DFT results

## NaBaBO₃ (#12)
PBE results
crystallographic density D_x: 4.35 g/cc
crystal binding energy relative to isolated atoms: 5.61 eV/atom

## AuPClF₃ (#11)
r²SCAN+D4 results
crystallographic density D_x: 4.79 g/cc